Simulation summary

formula	symmetry	system	method	result
Mg$_{2}$TeS	I-42d	(102) facet	r²SCAN	ionization energy 6.01 eV
CsRh$_{6}$Al$_{4}$Te$_{2}$	P4/mmm	-	r²SCAN	cell volume per atom 18.9 Å³/atom
bixbyite alumina	-	ion: Cu, by: interstitial, directions: 1	r²SCAN (on a learned potential's structures, which DFT didn't relax again where its forces were small, with any size correction from that potential's own relaxations)	copper interstitial migration energy along the most favorable pathway 1.79 eV
Sr$_{2}$ScHf$_{2}$ON$_{4}$	R3m	-	r²SCAN	G 125 GPa; E 302 GPa